Computed values

We ran HISS on P on Si's site in ZrSiO4 (I41/amd) (net spin 1 μB at charge -2 and 0 μB at charge -3, in a metastable form at charge -3) (remark: one charge is never the lowest (negative U); this method missed its lab check) and found that its E(2−/3−) - E$_{VBM}$ is 6.99 eV and its E$_{CBM}$ - E(2−/3−) is 0.43 eV.